Calculated properties

a free-standing (-111) film of 6 cation layers cut from monoclinic (P21/c) ZrO2, bare, doped with 1 Hf for Zr per 44 Å² cell, dopants in the outermost cation layer / r2SCAN+rVV10 (remark: not checked against measurements) / solution energy (taking up monoclinic HfO2 and giving off monoclinic ZrO2) 0.083 eV per Hf / vacuum-level step change ΔΔE_vac (doped minus undoped, dopant side minus opposite side) 0.05 eV